Simulation summary

Compound	Space group	Case	Method	Mean atomic volume [A^3/atom]
InAlN2	P3m1	+0.5% uniaxial strain along [0001]	GGA-PBEsol	12.9
Hf3Nb3C4	P3m1	under 5 GPa pressure	GGA-PBEsol	13.6
W2MoO9	Cmmm	+2% axial strain in the [010] direction	GGA-PBE	15.6
GeGa2Te4	R3m	-	r²SCAN+rVV10	27.0